First-principles data

- diamond cubic Si, point defect Sc$_{\mathrm{i}}$, charge 0, spin 3/2, about Td symmetry, nucleus: Sc with 10 Si at 2.50 to 2.79 Å, part of the defect and with the most spin: DD-PBE0 on HSE06 geometries (remark: transition-metal guests' couplings missed their lab check; the ground state is unsure; sensitive to the k-mesh; the orbital term is left out, and may be large) a$_{iso}$(⁴⁵Sc) -10.2 MHz, anisotropic hyperfine constant b of ⁴⁵Sc (A∥ = a + 2b) 0.00 MHz
- an isolated pair of neutral P and Y atoms, lowest electronic state found, relative to the separate atoms: scalar-relativistic PBE0 (remark: not checked against measurements) interaction energy at a separation of 0.2 Å 10785.1 eV, interaction energy at a separation of 0.25 Å 6614.9 eV, interaction energy at a separation of 0.3 Å 4310.7 eV, interaction energy at a separation of 0.35 Å 2971.2 eV, interaction energy at a separation of 0.4 Å 2143.9 eV, interaction energy at a separation of 0.45 Å 1576.3 eV
- methylated a-SiO$_{2}$ representing SiOCH, with surface densities of 2.8 nm⁻² for Si-CH$_{3}$ and 1.4 nm⁻² for OH, reaction O-H* + BuCHCH2 → O-(BuCHCH2·H)* (BuCHCH2 = 1-hexene), 1.45 nm² surface unit cell: optB88-vdW//r2SCAN+rVV10 (remark: r2SCAN+rVV10 missed its lab check on barriers; one patch of a glass that a learned potential made; the slab may have a lower form) E$_{TS}$ − E$_{IS}$, with the adsorbed state as initial state (IS) 1.75 eV, energy of the transition state with respect to the separated reactants 0.89 eV
- SiO$_{2}$ over Si$_{3}$N$_{4}$, added Cl atom (bonded to 1 Si at 2.02 Å; 1.0 Å into the amorphous SiO2 from the interface) at a Si dangling bond (backed by two N and one O) with added Cl (charge 0; 0.1 Å into the amorphous SiO2 from the interface) in a stack: PBEsol ΔSCF on HSE06 geometries (remark: atoms' shifts narrowly missed their lab check; one small model of the interface) Cl 2p3/2 binding energy relative to the valence band maximum of amorphous Si$_{3}$N$_{4}$, calibrated to one measured peak 198.64 eV